Calculated properties

r2SCAN with semicore states gives a Zn atom (bonded to 4 O at 1.88 to 2.27 Å) in amorphous InGaZnO₄ with a low mass density of 4.75 g cm⁻³ (defect-free, quenched sample 5) (remark: such values missed their lab check; a learned potential made the glass) a ⁶⁷Zn NQCC (C_Q) of -31.6 MHz.

DD-RSH-CAM predicts that Cu at an interstitial site in ferroelectric orthorhombic hafnium oxide has a distance between Cu and its nearest neighbor O in the +3 charge state of 1.77 Å, a distance between Cu and its nearest neighbor O in the +2 charge state of 1.85 Å, a distance between Cu and its nearest neighbor O in the +1 charge state of 1.89 Å and a distance between Cu and its nearest neighbor O in the -1 charge state of 2.01 Å.

r2SCAN on r2SCAN+rVV10 geometries gives an N atom (in a molecule with no bond to the surface; bonded to 2 C; accepting an H bond from O) of intact adsorbed imidazole on SiO₂(101) (α-cristobalite, single SiOH: 4.9 nm⁻²) (coverage 0.61 per nm²) a ground-state partial charge on N from Bader analysis of -1.31 e, a net Bader charge of the core-ionized nitrogen atom, core-hole charge included of -1.15 e and a number of electrons gained by the adsorbate on core-hole formation from Bader analysis, which overestimates the charge transfer of 0.11.